formula	space group	method	result
Ti2PdP2	P63/mmc	r2SCAN	G-modulus 32.8 GPa; modulus of elasticity 91.8 GPa; transverse contraction ratio 0.40; ρ 5.69 g/cm^3; bulk modulus B 145 GPa; Ranganathan–Ostoja-Starzewski anisotropy index 6.4
CaRh3GaSi	P-6m2	r2SCAN	electronic density of states at the Fermi level N(EF) 0.43 per eV per atom